Calculations on SnGe$_{3}$TeSe$_{3}$ (Pm, No. 6) ((001) in-plane biaxial strain of +2.4%) with GW (G₀W₀@PBE) yield a calculated minimum direct band gap of 1.067 eV.
Calculations on ZrGeCSi (P3m1) with rev-vdW-DF2 (remark: doubtful: it includes the strain energy of another functional's geometry) yield a ΔE$_{f}$ of -0.12 eV per atom.
Calculations on CaZnO$_{2}$ (P$\bar{4}$m2, No. 115) with rigid-ion Morse (force field) yield a wavenumber of the lowest-lying optical phonon at the Brillouin zone centre (negative if imaginary) of 73.24 cm-1.
With PBE+D4, we obtain for B4N3As (Pmm2) (+1% biaxial strain in the (100) plane) a near-Fermi-level density of states (DOS, window half-width ≈ 0.2 eV) of 0.059 states/eV per atom.
With DFT (PBE), we obtain for C15 CaNi2 (Fd-3m) (-1.2% biaxial strain in the (001) plane) a mean atomic volume of 15.4 Å^3/atom.
Calculations on RbKAg2 (Fm-3m) (at 2 GPa) with DFT (PBEsol) yield a unit-cell parameter a of 7.854 Å, a crystallographic density D$_{x}$ of 4.666 g/cm3, an avg. NN distance r$_{NN}$ of 3.401 Å and a mean distance d$_{avg}$ of the 8 nearest atoms from the Ag site of 3.401 Å.
Calculations on Au2Mg (I4/mmm) with DFT-LDA yield a near-Fermi-level density of states (DOS, window half-width ≈ 0.2 eV) of 0.314 states/eV per atom and a mean magnitude of the group velocity on the Fermi surface of 11.01 10⁵ m/s.
Calculations on Nb$_{2}$CP (P6$_{3}$/mmc, No. 194) with MACE-MPA-0 (machine-learned potential) yield a mean atomic volume of 13.7 Å^3/atom.
With DFT (PBE), we obtain for BaSrHfNbO$_{6}$ (F$\bar{4}$3m, No. 216) (remark: doubtful: it includes the strain energy of another functional's geometry) a ΔE$_{f}$ of -3.05 eV per atom.
Calculations on Ba$_{2}$ScFeO$_{5}$ (Imma, No. 74) with r2SCAN meta-GGA yield a net spin moment of 0.00 μB per atom.
With PET-MAD-S 1.6 (machine-learned potential), we obtain for La2Ag4InGa (R-3m) a ΔE$_{f}$ of -0.34 eV per atom.
With PBEsol+U, we obtain for CuTlSn$_{2}$P$_{4}$ (I$\bar{4}$, No. 82) (remark: doubtful: the gap is so narrow that the bands may be crossed or inverted) a calculated minimum direct band gap of 0.046 eV.